First-principles data

[DFT-PBEsol] Mg2Cu3Ge in R-3m, Si substituting for Ge, 1 in 4: substitution energy = -0.27 eV
[DFT-PBEsol] KRh2As2(100) slab in #139, 7.9 Å film: surface energy = 1.07 J/m2
[PET-OMat-S (machine-learned potential)] Sc6GeTe2S3 in #5: volume = 21.0 Å³/atom
[PET-OMat-S (machine-learned potential)] Ta2Pd3 in I4/mmm, V substituting for Ta, 1 in 10: substitution energy = 0.30 eV